compound	symmetry	theory	remark	magnetic moment per atom [μ_B/atom]
NaY3CuAu3Si4	P6_3/mmc, hexagonal	PBEsol	-	0.00
LiCuMgSnS4	I-4	HSE06+D3	-	0.00
GdHf3Ti8O23F	P1, triclinic	r2SCAN	the magnetic order is undecided	0.19
B4As4S7	P-1, triclinic	r2SCAN+D4	-	0.00
PdAsSe	P213	r2SCAN	-	0.00
NaSc2B3	P-3m1, trigonal	r2SCAN+rVV10	-	0.00
K4Pt3Bi2	P-62m, hexagonal	r2SCAN	-	0.00
Pd5Hg2In4	I4/mmm, tetragonal	r2SCAN	-	0.00
KAgZnSiO4	Pc, monoclinic	HSE06	-	0.00
GdHg11PSe4S7	Pc, monoclinic	r2SCAN+rVV10	the magnetic order is undecided	0.00
LaCoGe	P4/nmm, tetragonal	r2SCAN	-	0.00
Ir2Te3S	P63mc	r2SCAN+rVV10	-	0.00
zinc-blende cadmium(II) selenide	F-43m, cubic	r2SCAN+rVV10	-	0.00
Co5Si	P-3m1, trigonal	r2SCAN	-	1.43
KY2Pt6	P-3m1, trigonal	r2SCAN	-	0.00
ScNbC2	I4_1/amd, tetragonal	r2SCAN	-	0.00